Calculated properties

formula  symmetry  case  functional  remark  result
Mg8Mo16O55Te  P1  -  hybrid DFT (HSE06)  -  cell volume per atom 16.4 Å3/atom
BaSiZn  P-6m2  -  DFT (PBEsol)  -  K0 49 GPa
AlH6MgNa  P-31c  -  DFT (r2SCAN)  -  shear modulus 20 GPa; Young's modulus (Y) 50 GPa
CuI3Rb2  Pnma  interstitial H (H_i)  the study of a defect (r2SCAN, against HSE06's band edges)  -  energy of formation of the defect with the Fermi energy at the gap centre, in the growth limit that favours it 1.80 eV; E_f(H_i⁺, EF = E_VBM) 0.91 eV
Bi2Na3O6  P2  -  DFT (r2SCAN)  -  magnetic moment 0.00 μ_B/atom
CaSb2O4  Pbcm  -  DFT (r2SCAN)  -  density 4.81 g cm⁻³; energy of cohesion 4.67 eV/atom
Cl4LiNd  I4_1/a  -  hybrid DFT (HSE06)  4f levels left out  theoretical minimum vertical gap between the valence and conduction bands 6.00 eV
O6PdV2(100) surface  P-1  -  r2SCAN+U+rVV10  -  ionization energy 6.74 eV
ordered inverse spinel Mg2O4V  P4_122  -  DFT (r2SCAN)  -  theoretical electronic band gap 0.63 eV
AcSi2  I41/amd  -  r2SCAN+rVV10  -  K0 77 GPa
Bi2Ir  P31m  -  DFT (r2SCAN)  -  ΔHf -0.01 eV/atom
VCoB  Pnma  -  DFT (PBEsol)  -  cell volume per atom 9.2 Å3/atom
CdLi2Se4Si  I-4  -  hybrid DFT (HSE06)  -  theoretical electronic band gap 3.44 eV
B2Nb3  P4/mbm  interstitial O (O_i)  DFT (r2SCAN)  -  binding energy (BE) of one additional O atom 1.67 eV; relaxation volume Ω_rel of an interstitial oxygen atom 7.7 Å³; change in total magnetization of the cell upon insertion of one O atom 0.00 Bohr magnetons
Bi2N2Sc3  R-3m  -  r2SCAN+D4  -  ΔHf -1.45 eV/atom
AlCoRuSi  F-43m  -  DFT (r2SCAN)  -  K0 233 GPa
AlN4NaZr2  Cmcm  -  r2SCAN+rVV10  -  ΔHf -1.53 eV/atom
Bi29In31O(110) surface  Cm  -  r2SCAN+rVV10  -  surface energy per unit area 0.52 J/m^2
MoPt2-type Pt2V  -  -  DFT (r2SCAN)  -  largest atomic magnetic moment 1.10 Bohr magnetons; μ0M 0.00 T; abs(P(EF)) 0.00 %; energy change from FM to the most stable non-FM ordering -49 meV per magnetic atom
ThCr2Si2-type Ir2LaSi2  -  -  r2SCAN+rVV10  -  ΔHf -1.12 eV/atom
Ca4O5Zn  I4  -  r2SCANh, of the electrons alone, at long wavelengths  -  optical refractive index 1.898; refractive index anisotropy (Δn) 0.012
Tl4PbCdV6O24  C2/m  -  r2SCAN+U  -  K0 71 GPa
SiZnZr  Pnma  -  DFT (r2SCAN)  -  density 6.28 g cm⁻³; formation energy with respect to competing phases 32 meV per atom; energy of cohesion 4.56 eV/atom; density of states at the Fermi level 0.15 per eV per atom
As2CaO6  P-31m  -  r2SCAN+rVV10  -  density 4.64 g cm⁻³; energy of cohesion 4.83 eV/atom
La2N4ScZr  Imma  -  DFT (r2SCAN)  -  shear modulus 105 GPa; Young's modulus (Y) 262 GPa
K3Na2In4I9  I4/mmm  -  r2SCAN with spin-orbit coupling  -  E_inv (r2SCAN, negative for inverted bands) 1.56 eV
Al7Ga2(110) surface  Immm  -  DFT (r2SCAN)  -  surface energy per unit area 0.83 J/m^2
KSrTiTaN4  P4/nmm  -  DFT (r2SCAN)  -  average surface energy γ_avg of the Wulff particle 0.49 J/m^2; largest {hkl} Wulff area fraction 73 %; equilibrium morphology flatness 5.22; equilibrium crystal shape (ECS) elongation 1; Wadell sphericity of the Wulff polyhedron 0.60; energy of formation of a 5 nm nanocrystal -1.219 eV/atom
Br4Re  C2/m  -  r2SCAN+rVV10  -  largest atomic magnetic moment 1.06 Bohr magnetons; μ0M 0.00 T; energy change from FM to the most stable non-FM ordering -62 meV per magnetic atom
Hf23O64PaSi7Tl  P1  -  DFT (r2SCAN)  -  ΔHf -3.52 eV/atom
O2Sc5  C2/c  -  DFT (r2SCAN)  -  equilibrium crystal shape (ECS) elongation 1.17; equilibrium morphology flatness 1; largest {hkl} Wulff area fraction 29 %; average surface energy γ_avg of the Wulff particle 1.22 J/m^2; energy of formation of a 5 nm nanocrystal -1.626 eV/atom; Wadell sphericity of the Wulff polyhedron 0.93
CeMn2Hf2O8  C2/m  -  hybrid DFT (HSE06)  -  theoretical minimum vertical gap between the valence and conduction bands 2.60 eV; density 6.99 g cm⁻³; formation energy with respect to competing phases 82 meV per atom